Simulation summary

- monoclinic Hg2P3Cl in C2/c, No. 15, H_i, optimal growth conditions for forming the defect: r²SCAN with HSE06 band edges energy of defect formation with the Fermi level at the gap centre 0.99 eV